Calculations on monoclinic HfV2O6 (110) (space group C2/m) (12.9 Å thin film) with r2SCAN+D3(BJ) (remark: doubtful: it includes the strain energy of another functional's geometry) yield a surface energy of 1.10 J/m². Calculations on monoclinic Ge3Te4 (110) (space group C2/m) (11.4 Å thin film) with r2SCAN+SOC yield a density of states within about 0.2 eV of the Fermi level of 0.350 states/eV per atom.